Computed values

According to HSE06 (relaxed in HSE06), an interstitial O2 molecule in amorphous Ga-Zn oxide (Ga:Zn = 5:1) (at a site beside a void where it rests at charge 0 as a triplet O2 molecule, with O bonded to no metal, and O bonded to no metal) (remark: a learned potential made the glass; not checked against measurements, and a related check on crystals missed; one site in one model) has a transition level (0/2−) below Ec of 1.06 eV, an acceptor level (0/−) below Ec of 1.23 eV and a double acceptor level (−/2−) below Ec of 0.88 eV.